First-principles data

According to r2SCAN, Rb<sub>2</sub>SrTa<sub>2</sub>O<sub>7</sub> (I4/mmm, no. 139) has a modulus of rigidity of 54 GPa and an elastic modulus of 136 GPa.

At the r2SCAN level, Lu2WO6 (P2/c) shows a modulus of rigidity of 85 GPa and an elastic modulus of 221 GPa.